## HfSn2S2Se4 (P3m1)
r2SCAN+D3(BJ) results
CBM effective mass: 0.44 m_e

## C10H8N2 (P21/c), at 1.5 GPa
LDA results
CBM effective mass: 4.78 m_e